DFT results

- Cu2GaAlSe4 (space group I-42m), Sn substituting for Al, 1 in 5: optB86b-vdW (remark: doubtful: it includes the strain energy of another functional's geometry) energy of substitution 1.84 eV
- CaSr<sub>2</sub>P<sub>2</sub>O<sub>8</sub> (space group R-3m), arsenic-for-phosphorus substitution, 1 in 8: DFT (PBEsol) energy of substitution 4.20 eV
- Sn<sub>4</sub>AsSeS<sub>2</sub> (space group P2/m), bromine-for-sulfur substitution (site 1 of 2), 1 in 8: r2SCAN meta-GGA energy of substitution -0.06 eV
- HgNaRb<sub>2</sub>F<sub>6</sub> (space group Fm-3m), indium-for-mercury substitution, 1 in 4: DFT-LDA (remark: doubtful: it includes the strain energy of another functional's geometry) energy of substitution -5.82 eV
- InRh<sub>4</sub>NbMg<sub>2</sub> (space group P4/mmm), germanium-for-indium substitution, 1 in 4: PET-OMat-S (machine-learned potential) energy of substitution -0.04 eV
- MoW<sub>2</sub>TaS<sub>8</sub> (space group Cm), arsenic-for-sulfur substitution (site 1 of 8), 1 in 32: DFT-LDA (remark: doubtful: it includes the strain energy of another functional's geometry) energy of substitution 2.27 eV
- Cu<sub>3</sub>Pt<sub>5</sub> (space group P1), palladium-for-platinum substitution (site 4 of 5), 1 in 15: HSE06 hybrid DFT (remark: doubtful: it includes the strain energy of another functional's geometry) energy of substitution 0.03 eV
- Zr<sub>7</sub>C<sub>2</sub>N<sub>5</sub> (space group P-1), oxygen-for-nitrogen substitution (site 1 of 3), 1 in 10: DFT-LDA (remark: doubtful: it includes the strain energy of another functional's geometry) energy of substitution -1.54 eV
- ordered Mg<sub>0.5</sub>Hg<sub>0.5</sub>Te (space group Pmn2<sub>1</sub>), indium-for-mercury substitution, 1 in 8: r2SCAN meta-GGA energy of substitution 0.20 eV
- AgNa<sub>2</sub>P (space group Cmcm), potassium-for-sodium substitution, 1 in 16: r2SCAN meta-GGA energy of substitution 0.22 eV
- Bi<sub>3</sub>AsS<sub>3</sub> (space group P2<sub>1</sub>/m), tin-for-arsenic substitution, 1 in 4: DFT-LDA (remark: doubtful: it includes the strain energy of another functional's geometry) energy of substitution 1.14 eV
- CdCaK<sub>2</sub>Sb<sub>2</sub> (space group P-4m2), zinc-for-cadmium substitution, 1 in 4: r2SCAN meta-GGA energy of substitution 0.45 eV